{"formula": "Ti3Pd3Ge2Si", "sg": "P-62m, hexagonal", "case": "(10-10) face, 17.0-Å-thick slab", "xc": "DFT (PBEsol)", "density of states within about 0.2 eV of the Fermi level [states/eV per atom]": 0.779}
{"formula": "ZnWF6", "sg": "R-3", "case": "neutral W vacancy, 32-atom cell, from the pure elements", "xc": "PET-OMAD-S (machine-learned potential)", "defect formation energy [eV]": 0.86}
{"formula": "Sr4PdZn3", "sg": "Pmm2", "case": "neutral Zn interstitial, 32-atom cell, from the pure elements", "xc": "HSE06 hybrid DFT", "remark": "doubtful: it includes the strain energy of another functional's geometry", "defect formation energy [eV]": 0.84}
{"formula": "Pd2AgCu3 intermetallic", "sg": "P4/mmm, tetragonal", "case": "(101) face, 5.7-Å-thick slab", "xc": "DFT (PBEsol)", "surface energy [J/m²]": 1.79}